Calculated properties

orthorhombic barium cadmium zinc fluoride BaCdZnF6 [Cmc21] was studied in r2SCAN meta-GGA, where its ρ equals 5.52 g/cm3, its formation energy with respect to competing phases equals 28 meV/atom and its crystal binding energy relative to isolated atoms equals 4.17 eV atom⁻¹. trigonal HoScCF2 [P3m1] was studied in r2SCAN meta-GGA, where its ρ equals 6.56 g/cm3 and its formation energy with respect to competing phases equals 54 meV/atom.